Calculated properties

With r2SCAN, we obtain for CaZn3In (I4mm) (+2% biaxial strain in the (100) plane, other dimensions held) an electronic density of states near the Fermi level (within about 0.2 eV) of 0.409 states/eV per atom, a strain energy per atom of 5.881 meV per atom and a half-trace of the in-plane stress tensor (compression negative) of 2.360 GPa. Calculations on Ni2Ir7 (P-31m, #162) with HSE06 yield an electronic density of states near the Fermi level (within about 0.2 eV) of 0.796 states/eV per atom. With WC, we obtain for Al2Co4WTa (P4/mmm, #123) an electronic density of states near the Fermi level (within about 0.2 eV) of 0.784 states/eV per atom, a spin polarization ratio near the Fermi energy of -41.49 % and a largest atomic spin magnetic moment of 0.894 μB. Calculations on InPd4Ni (Cmmm, #65) (under 1.5 GPa) with r2SCAN yield an electronic density of states near the Fermi level (within about 0.2 eV) of 0.656 states/eV per atom, a spin polarization ratio near the Fermi energy of -46.15 % and a largest atomic spin magnetic moment of 0.844 μB. Calculations on InSr4Si3 (Pmm2, #25) with PBEsol yield an electronic density of states near the Fermi level (within about 0.2 eV) of 0.339 states/eV per atom. With MS1, we obtain for In3Au2P5 (P4/mmm) an electronic density of states near the Fermi level (within about 0.2 eV) of 0.451 states/eV per atom. Calculations on IrLaMgGe2 (I-4m2, #119) (uniaxial [001] strain of +1.2%) with r2SCAN yield an electronic density of states near the Fermi level (within about 0.2 eV) of 0.428 states/eV per atom, a strain energy per atom of 1.214 meV per atom and a uniaxial stress (+ tensile, − compressive) of 1.620 GPa. Calculations on OsAc2KSe6 (Fm-3m, #225) with HSE06 yield an electronic density of states near the Fermi level (within about 0.2 eV) of 0.134 states/eV per atom, a spin polarization ratio near the Fermi energy of -92.54 % and a largest atomic spin magnetic moment of 1.816 μB.